We ran r²SCAN on K2TiH6 in P-62m (on the lattice of K2HfH6) (remark: doubtful: two programs disagree under PBEsol; without LO-TO splitting) and found that its highest zone-center phonon frequency is 1398 cm-1.